Calculated properties

formula & symmetry & system & functional & result \\
\hline
monoclinic Ga$_{4}$Al$_{3}$InAs$_{6}$Sb$_{2}$ & Cm, No. 8 & uniaxial [100] strain of +2.4% & HSE & mean electron mass 0.09 electron masses \\
tetragonal barium calcium manganese oxide BaCaMnO$_{4}$ & I4mm, No. 107 & uniaxial [001] strain of +1% & MACE-MPA-0 (machine-learned potential) & volume 14.1 Å³ per atom \\